Simulation summary

Calculations on Ti2V3Si4 (space group P21/c) with PBEsol yield an elastic Debye temperature of 682.7 K.
Calculations on HfSnZnN (space group Cmcm) with r2SCAN yield an elastic Debye temperature of 189.3 K.
Calculations on Li6Zn5Sn (space group Immm) with PBEsol yield an elastic Debye temperature of 331.7 K.
Calculations on tetragonal BaMnAlIn2 (space group P4/mmm) with HSE06 yield an elastic Debye temperature of 295.0 K.
Calculations on orthorhombic ordered Cd0.75Hg0.25S (space group Amm2) with r2SCAN yield an elastic Debye temperature of 198.4 K.
With PBEsol, we obtain for monoclinic Pt2Ni3B2 (space group C2/m) an elastic Debye temperature of 366.2 K.
Calculations on tetragonal Th2NBiO (space group I-4m2) with PBEsol yield an elastic Debye temperature of 250.1 K.
Calculations on orthorhombic MgZr2N3 (space group Pnma) with PBEsol yield an elastic Debye temperature of 768.9 K.
With PBEsol, we obtain for orthorhombic Zr2Pt3Si4 (space group Cmce) an elastic Debye temperature of 373.7 K.
With SevenNet-0+D3(BJ) (machine-learned potential), we obtain for monoclinic K2Cd2F2Br3Cl (space group Pm) an elastic Debye temperature of 118.6 K.
With SevenNet-0 (machine-learned potential), we obtain for orthorhombic VFe3Mn2Ge2N2 (space group Fmm2) an elastic Debye temperature of 302.8 K.
With r2SCAN, we obtain for orthorhombic InPd4Bi3 (space group Imm2) an elastic Debye temperature of 172.2 K.
Calculations on monoclinic Hf2PdSi2 (space group C2/m) with PBEsol yield an elastic Debye temperature of 372.7 K.
With PET-OMat-S+D3(BJ) (machine-learned potential), we obtain for tetragonal Cs2HfBrCl4I (space group I4mm) an elastic Debye temperature of 120.3 K.
Calculations on tetragonal MgAuZn2 (space group I-4m2) with PBEsol yield an elastic Debye temperature of 226.5 K.
With PBEsol, we obtain for orthorhombic Sr2CaAu (space group Pnma) an elastic Debye temperature of 148.4 K.
With PBEsol, we obtain for monoclinic TaTe2Br2 (space group C2/m) an elastic Debye temperature of 163.2 K.
Calculations on orthorhombic Y3Ga (space group Cmmm) with HSE06 yield an elastic Debye temperature of 269.1 K.
With r2SCAN, we obtain for NaCu3ZrTe2S2 (space group Cmm2) an elastic Debye temperature of 224.0 K.
With PET-MAD-S 1.6 (machine-learned potential), we obtain for monoclinic Pd6Ag7Hg (space group C2) an elastic Debye temperature of 239.9 K.
With PBEsol, we obtain for monoclinic LuS2 (space group C2/m) an elastic Debye temperature of 285.6 K.
Calculations on monoclinic Zr4N5 (space group C2/m) with PBEsol yield an elastic Debye temperature of 630.5 K.
Calculations on GeSnSiC3 (space group P1) with PET-OMat-S (machine-learned potential) yield an elastic Debye temperature of 602.3 K.
Calculations on monoclinic Mg2Hg2TeSe3 (space group Pm) with r2SCAN yield an elastic Debye temperature of 174.6 K.
With r2SCAN, we obtain for orthorhombic TaW3Mo (space group Fmm2) an elastic Debye temperature of 360.6 K.
With PBEsol+SOC, we obtain for orthorhombic Hf2ZrPt3Al3 (space group Amm2) an elastic Debye temperature of 263.8 K.
Calculations on orthorhombic W3Ta3Al2 (space group Pmm2) with EAM (force field) yield an elastic Debye temperature of 316.9 K.
Calculations on RbTeS2 (space group P1) with HSE06 yield an elastic Debye temperature of 127.0 K.
Calculations on monoclinic Ba2Ca3Ag2 (space group C2/m) with rev-vdW-DF2 (remark: doubtful: it relaxed to a cell whose proportions differ from the given one's by over 8%) yield an elastic Debye temperature of 147.8 K.
With PBEsol, we obtain for CaV2O6 (space group C2/c) an elastic Debye temperature of 335.4 K.
Calculations on tetragonal ordered In0.5Ga0.5Se (space group P4/mmm) with MACE-MPA-0 (machine-learned potential) yield an elastic Debye temperature of 224.0 K.
Calculations on monoclinic ZrGe3O8 (space group P2) with HISS yield an elastic Debye temperature of 614.3 K.